Calculated properties

According to r2SCAN, ScZr3C2Te2 in P3m1 has an ε2 at 3 eV excluding the intraband (Drude) term of 9.7 and an ε2 at 5 eV excluding the intraband (Drude) term of 10.
According to r²SCAN+rVV10, Y8AsTe4S3 in R-3m has an unscreened plasma energy of the conduction electrons of 2.84 eV, a minimum unscreened plasma energy over polarizations of 1.69 eV, a lowest bulk plasmon energy of 16.60 eV, a solar absorptance at zero transmittance of 52 %, a T_vis of a 10 nm film of 45 % and a spectral extent of optical hyperbolicity of 0.76 eV.
At the r2SCAN level, La6Co2Ag in Immm shows a mean Bader charge on lanthanum atoms of 0.76 e, a mean Bader charge on cobalt atoms of -1.48 e and a mean Bader charge on silver atoms of -1.58 e.
According to r2SCAN, Ca2SnSbO6 in P21/m has an ε2 at 3 eV excluding the intraband (Drude) term of 0.39 and an ε2 at 5 eV excluding the intraband (Drude) term of 1.6.